Simulation summary

Compound	Theory	Remark	Result
P63/m Si3N4(0001) on F-43m GaP(111)B	r2SCAN+rVV10 with HSE06 band edges	-	valence offset (film less substrate) -1.08 eV; conduction offset (film less substrate) 2.50 eV
Pm-3m BaSnO3(110) on F-43m CdS(110)	r2SCAN+rVV10 with HSE06 band edges	-	valence offset (film less substrate) -1.46 eV; conduction offset (film less substrate) -0.988 eV
copper zinc germanium sulfide (001)/bismuth telluride (0001) interface	r2SCAN+rVV10 with HSE06 band edges	-	valence offset (film less substrate) 0.302 eV; conduction offset (film less substrate) 1.70 eV
amorphous Si0.5Y0.5O1.07N0.46 on 4H-SiC	r²SCAN	a learned potential made the glass	insulator density 4.00 g/cm³; insulator's optical permittivity 3.57